Within HSE03, the (101̄1) facet of hexagonal hafnium diboride (6.4 Å thin film) is found to have an electronic DOS in a window of about ±0.2 eV centered on the Fermi energy of 0.238 states/eV per atom.
Within PET-OMat-S (machine-learned potential), FeRhCo2 in I-4m2 is found to have a lowest optical phonon frequency at Γ (imaginary shown as negative) of 138.3 cm^-1.
The (100) facet of YMnSiN in P4/nmm (3.6 Å thin film) was studied in HSE06, where its computed VBM–CBM gap equals 0.00 eV.
The (010) surface of TiCoP in Pnma (5.3 Å film) was studied in HSEsol, where its electronic DOS in a window of about ±0.2 eV centered on the Fermi energy equals 0.421 states/eV per atom.
Within r2SCAN, the (101̄0) facet of Ca₃IrIn₃Ge₂ in P6̄2m (19.0 Å thin film) is found to have an electronic DOS in a window of about ±0.2 eV centered on the Fermi energy of 0.579 states/eV per atom.
Within HSE06, a neutral vacancy on the Ge sublattice in SrMgGaGe₂ in I4̄m2 (cell size N_atoms = 25) is found to have an electronic DOS in a window of about ±0.4 eV centered on the Fermi energy of 0.223 states/eV per atom.
Within PBEsol, Ta substituting for Ti in Hf3TiC4 in C2/m (1 in 6) is found to have an energy of substitution of -0.21 eV.
Within r2SCAN, a neutral vacancy on the W sublattice in NbWMoCo₅ in Amm2 (cell size N_atoms = 32) (remark: doubtful) is found to have an electronic DOS in a window of about ±0.4 eV centered on the Fermi energy of 0.857 states/eV per atom, a spin polarization ratio near the Fermi energy of -16.60 %, a M_tot per cell of 20.05 μ_B and a maximum atom-resolved spin moment of 1.772 μ_B.